First-principles data

compound; space group; system; theory; barrier to splitting gaseous NH3 by a learned potential, which relaxed the structures [eV]; barrier to splitting adsorbed NH3 by a learned potential, which relaxed the structures [eV]
Y2CoGe2; C2/m; (20-1) surface; PET-MAD (on structures that it relaxed, not DFT); 0.00; 0.71